Simulation summary

* AlN, As substitutional on N (As_N), charge +3, spin 1/2, about C1 symmetry, nucleus: As with 1 N at 1.97 Å and 4 Al at 2.28 to 2.53 Å, part of the defect and with the most spin: HSE06 (remark: the isotropic part lacks core polarization; in a test radical the isotropic part was over 25% off the all-electron value) Fermi contact hyperfine constant of ⁷⁵As -60.7 MHz, ⁷⁵As anisotropic HFCC (A∥ − A_iso)/2 213 MHz
* SiH2F2/NiSi(111) with mixed Ni/Si termination: detailed balance with unit sticking on rev-vdW-DF2 (remark: this method missed its lab check on binding energies) log10 of the rate constant for desorption in s⁻¹ at 200 °C 12.7, log10 of the rate constant for desorption in s⁻¹ at 300 °C 13.0, log10 of the rate constant for desorption in s⁻¹ at 400 °C 13.2
* monoclinic HfO2 (P2_1/c, monoclinic), Al substitutional on Hf paired with an O-site vacancy (Al_Hf–V_O), charge 0, spin 1/2, on the O site with 3 Hf at a mean 2.08 Å, about C1 symmetry, nucleus: Hf with 7 O at 2.05 to 2.25 Å, 3.38 Å from the atom with the most spin: r2SCAN on HSE06 geometries (remark: hardly checked against measurements for such a metal; the orbital term is left out, and may be large; the isotropic part lacks core polarization) isotropic hyperfine coupling constant of ¹⁷⁷Hf 20.4 MHz, dipolar ¹⁷⁷Hf hyperfine coupling constant T (A∥ = a_iso + 2T) 0.42 MHz
* H interstitial defect in amorphous InGaZnO4, cooling rate = 3 K/ps, mean over sites: DD-PBE0 + transition-state theory with r2SCAN prefactors (remark: a learned potential made the glass; not checked against measurements; in r2SCAN it would probably ionise first at some sites) log10 k_hop(100 °C) in s⁻¹, minimum-Ea H migration between metal cations, defect charge -1 3.6, log10 k_hop(250 °C) in s⁻¹, minimum-Ea H migration between metal cations, defect charge -1 6.3, log10 k_hop(400 °C) in s⁻¹, minimum-Ea H migration between metal cations, defect charge -1 7.8
* amorphous In-Ga-Zn oxide (In:Ga:Zn = 1:2:1), Ga atom (bonded to 4 O at 1.80 to 1.91 Å), defect-free, quenched sample 2: r²SCAN (remark: such values missed their lab check; a learned potential made the glass) ⁷¹Ga quadrupolar coupling constant C_Q 20.9 MHz, asymmetry parameter η of the electric field gradient tensor 0.82
* PF2* dissociation to PF* + F* at the (0001) surface of cobalt: RPBE//rev-vdW-DF2 (remark: not checked against measurements) reaction energy with each species adsorbed separately 0.09 eV
* oxygen–thallium neutral-atom pair in isolation, lowest electronic state found, relative to the separate atoms: scalar-relativistic ωB97M-V (remark: not checked against measurements) V(r = 0.5 Å) 1015.0 eV, V(r = 0.6 Å) 563.4 eV, V(r = 0.7 Å) 326.4 eV
* glassy Ga2O3, O atom (of a hydroxyl; neighbours Ga at 1.89 Å (which has 4 O), Ga at 1.99 Å (5 O); H at 0.985 Å; 0.98 Å from the defect) at interstitial H (charge +1; as a hydroxyl; nearest metals Ga at 2.4 Å, Ga at 2.5 Å, Ga at 2.8 Å, Ga at 3.3 Å and Ga at 3.3 Å), 1 eV broadening, energy scale calibrated to ZnO's measured peak: LAK with a full core hole on r2SCAN geometries (remark: such values missed their lab check; a learned potential made the glass; includes a lasting rearrangement of the glass) onset energy of the oxygen K-edge NEXAFS spectrum at the 0.25 Mb level 534.55 eV, centroid energy of the O K-edge absorption spectrum between 528 and 548 eV 539.80 eV, location of the 1st of 2 maxima in the O K-edge absorption cross-section 536.7 eV, O K-edge absorption peak energy (2nd of 2 peaks) 539.1 eV
* gaseous CoI2, name: cobalt diiodide: binary-encounter-Bethe (BEB) theory on Hartree-Fock orbitals with an ωB97M-V threshold (remark: not checked against measurements; Hartree-Fock's electronic state may differ from DFT's) electron-impact total ionization cross section (TICS) at 70 eV 12.9 Å², electron-impact total ionization cross section (TICS) at 100 eV 11.9 Å², electron-impact total ionization cross section (TICS) at 200 eV 9.00 Å², electron-impact total ionization cross section (TICS) at 500 eV 5.20 Å², electron-impact total ionization cross section (TICS) at 1000 eV 3.16 Å²
* 4H-SiC (P63mc), N on C's site next to a vacancy of Si, 4H polytype, charge -3, on the Si site with 4 C at 1.88 to 1.89 Å and the C site with 4 Si at 1.88 to 1.90 Å: r²SCAN q_Bader(Si) averaged over 2 atoms 4.0 Å from the defect center 2.75 e
* GaAs, As-site vacancy paired with a H interstitial (V_As–H_i), in its lowest form at each charge: HSE06 ΔE_form at ε_vol = -1.5% (hydrostatic), q = +2, EF at VBM 84 meV, ΔE_form at ε_vol = +1.5% (hydrostatic), q = +2, EF at VBM -91 meV, change in defect formation energy at -2% biaxial strain in the (001) plane, most favorable orientation, charge state +2, Fermi level at the VBM 250 meV, change in defect formation energy at +2% biaxial strain in the (001) plane, most favorable orientation, charge state +2, Fermi level at the VBM 105 meV, ΔE_form (-1% strain, uniaxial stress ∥ [110], q = +2, EF at VBM, most stable orientation) 141 meV, ΔE_form (+1% strain, uniaxial stress ∥ [110], q = +2, EF at VBM, most stable orientation) 25 meV
* monoclinic ZrO2 (P21/c), Cl on O's site next to Y on Zr's site, charge +4, at a 3-fold site of O, C1 symmetry, atom: the defect's Cl, with 4 O, 3 Zr and 1 Y as neighbours: PBEsol at r2SCAN's lattice (remark: the structure may be metastable in r2SCAN; may depend on the cell's size and k-points) Einstein frequency along the stiffest axis (all other atoms fixed) 450 cm-1
* Si, Sc interstitial (Sc_i), charge 0, spin 3/2, about Td symmetry, nucleus: Si with 4 Si at 2.35 Å, 9.73 Å from the atom with the most spin, mean of 12 alike: DD-PBE0 on HSE06 geometries (remark: the ground state is unsure; sensitive to the k-mesh) Voronoi atomic spin population ρ 0.004 electrons
* perovskite phase of KTaO3, (001) film at 0% biaxial strain, space group Pm-3m: GGA-PBEsol (remark: not checked against measurements) lowest zone-centre optical mode frequency (20-atom cell, LO–TO splitting neglected) 56 cm-1, maximum zone-center optical frequency ω_max for the 20-atom cell excluding LO-TO splitting 920 cm-1
* gaseous SeMe(iPr), name: isopropyl(methyl)selenium: binary-encounter-Bethe (BEB) theory on Hartree-Fock orbitals with an ωB97M-V threshold (remark: not checked against measurements) electron-impact total ionization cross section (TICS) at 70 eV 15.5 Å², electron-impact total ionization cross section (TICS) at 100 eV 14.8 Å², electron-impact total ionization cross section (TICS) at 200 eV 11.4 Å², electron-impact total ionization cross section (TICS) at 500 eV 6.53 Å², electron-impact total ionization cross section (TICS) at 1000 eV 3.92 Å²
* Cu single atom on free-standing 1L 1H-MoS2 with an opposite-face S divacancy at minimum separation, at 2% biaxial tensile strain, where it lands, in a periodic sheet of 79 atoms: HSE06+rVV10 on r2SCAN+rVV10 geometries highest occupied molecular orbital (HOMO) energy with respect to the vacuum on the atom's side of the sheet -5.77 eV, LUMO energy relative to the vacuum level on the atom's side -4.69 eV
* gaseous SbH2(OEt), name: ethoxodihydridoantimony: PBE0-D3(BJ)//ωB97X-D3(BJ) (remark: not checked against measurements) vertical ionization energy 9.61 eV, IE_ad 8.76 eV, EA_adiab 0.14 eV, vertical photodetachment energy of the anion 1.54 eV
* amorphous Si3N4 surface with 4.3 NH2 nm⁻² and 4.3 NH nm⁻², reaction N-H* + HfCp(NMe2)3 → N-Hf(C5H5)(NMe2)2* + HNMe2 (HfCp(NMe2)3 = (cyclopentadienyl)tris(dimethylamido)hafnium) at a full inhibitor layer of 2,2,6,6-tetramethyl-3,5-heptanedione (enol) (bound by Hthd + NH2* → C11H19O2* + NH3; 1.7 per nm²), 1.16 nm² cell: rev-vdW-DF2//r2SCAN+rVV10 (remark: not checked against measurements; from a constrained structure, not a true saddle; its edge-sharing tetrahedra may be unusually reactive; one patch of a glass that a learned potential made; the slab has a lower form) transition-state energy referenced to the reactants at infinite separation 6.86 eV, energy barrier with respect to the adsorbed state 7.53 eV, ETS(inhibited) − ETS(uninhibited), each at its best site 7.16 eV
* CH2C(CH)CH2O* dissociation to CH2C(C)CH2O* + H* at the (10-15) surface of ruthenium: r2SCAN+rVV10//rev-vdW-DF2 (remark: not checked against measurements) reaction energy with each species adsorbed separately -0.75 eV
* gas-phase reaction Ca(NEt2)2 → CaH(NEt2) + EtN=CHMe: PBE0-D3(BJ) magnitude of the imaginary frequency at the transition state 243 cm-1, C···H separation in the TS structure for the bond undergoing scission 2.241 Å, Ca···N separation in the TS structure for the bond undergoing scission 2.417 Å, transition-state Ca-H bond length (bond being formed) 2.110 Å
* cubic BAs, Fe interstitial (Fe_i): r²SCAN (remark: a lower state may be missing) number of unpaired spins in charge state +1 3, number of unpaired spins in charge state 0 2, local magnetic moment on the Fe atom in charge state +1, within its PAW sphere 2.32 μ_B, local magnetic moment on the Fe atom in charge state 0, within its PAW sphere 1.82 μ_B
* MoBr2* dissociation to MoBr* + Br* at the (111) surface of molybdenum: rev-vdW-DF2 (remark: this method puts whole depositions too far uphill) reaction energy with each species adsorbed separately -0.14 eV
* oxygen–sulfur neutral-atom pair in isolation, lowest electronic state found, head-on collision, by centre-of-mass energy: scalar-relativistic PBE0 (remark: not checked against measurements) apsis of the collision at 1 eV 1.143 Å, apsis of the collision at 3 eV 1.112 Å, apsis of the collision at 10 eV 1.033 Å, apsis of the collision at 30 eV 0.911 Å, apsis of the collision at 100 eV 0.735 Å, apsis of the collision at 300 eV 0.528 Å
* amorphous SiO2 with 4.1 OH per 100 Å² of surface, reaction O-H* + MoF6 → O-MoF5* + HF at a full inhibitor layer of (dimethylamino)trimethylsilane (bound by SiMe3(NMe2) + H* → SiC3H9* + C2H7N; 2.8 per nm²), 1.45 nm² cell: r2SCAN+rVV10 (remark: one patch of a glass that a learned potential made; the slab has a lower form) transition-state Bader charge of the reacting O atom -1.35 e, transition-state Bader charge of the reacting H atom 0.71 e, transition-state Bader charge of the reacting Mo atom 3.16 e, transition-state Bader charge of the reacting F atom -0.71 e
* InP, Ru substitutional on In (Ru_In), charge +1, no free-carrier scattering, 1e20 defects/cm³: HSE06 (partly with r2SCAN force constants) + T-matrix and Boltzmann transport (remark: the same calculation in r2SCAN missed its lab check on dopants that give free carriers; the defect's scattering is probably a little low; from a small supercell, whose images affect the defect strongly) lattice thermal conductivity at 300 K with defect scattering from force-constant changes only 40.4 W/(m K)
* an isolated pair of neutral Pd and Os atoms, lowest electronic state found, classical scattering by the repulsive part of the potential, by centre-of-mass energy: scalar-relativistic ωB97M-V (remark: not checked against measurements) transport cross section at 100 eV 4.98 Å², transport cross section at 300 eV 3.35 Å², transport cross section at 1000 eV 2.01 Å², transport cross section at 3000 eV 1.14 Å²
* polar orthorhombic (Pca21) ZrO2 with Sc on 6.25% of the cation sites and compensating vacancies on 1.56% of the O sites, clamped to the polar phase's (001) plane at 0% biaxial strain, in its own lowest orientation, one quasi-random Zr30Sc2O63 cell: r2SCAN+rVV10 effective coordination of Sc atoms 6.2, mean bond length of scandium atoms 2.139 Å, effective coordination of Zr atoms 6.7, mean bond length of zirconium atoms 2.143 Å, effective coordination of O atoms 3.4, mean bond length of oxygen atoms 2.142 Å
* structural model 2 of SiO2 on (001)-oriented Si, O atom (bonded to 2 Si at 1.60 to 1.74 Å with an angle of 120°; 2.3 Å from the defect's centre; 0.6 Å into the amorphous SiO2 from the interface) at interstitial H (charge -1; at the interface) in a stack: HSE06 (remark: one small model of the interface) ground-state IAO charge of O -0.94 e
* aqueous-phase silicon–germanium bond oxidation of Si(OSiH3)(GeH3)2-GeH3 (a model cluster for SiGe covered by its native oxide) with peracetic acid as the oxidizer, 3 further explicit waters, etchant at 1 mol/L, one-step oxidation: r2SCAN-D4/SMD//B3LYP-D4 (remark: this method missed its lab check; the change with temperature is unreliable; ωB97M-V's barriers for Ge and SiGe are far above those from measured etch rates) decadic logarithm of the Eyring–Polanyi rate per bond in s⁻¹ at 80 °C with etchant at 1 mol dm⁻³ 2.4
* the gas-phase dissociation iPrOH → iPr + OH, parent molecule: isopropanol: ωB97M-V//ωB97X-D3(BJ) (remark: not checked against measurements) ΔE_diss(0 K) 4.00 eV
* BHOC(CH3)(CHC(CH3)(O))* → acac* + BH* on Cu(111), acac: acetylacetonate: rev-vdW-DF2 (remark: this method missed its lab check) activation barrier relative to the adsorbed reactant 1.10 eV
* TaN (P-6m2, hexagonal), WC-type structure, in tension along [0001], other stresses relaxed: GGA-PBEsol true stress at 1% elongation 7.78 GPa, true stress at 2.5% elongation 18.7 GPa, true stress at 5% elongation 35.4 GPa, true stress at 7.5% elongation 50.3 GPa, true stress at 10% elongation 63.5 GPa, true stress at 12.5% elongation 75.1 GPa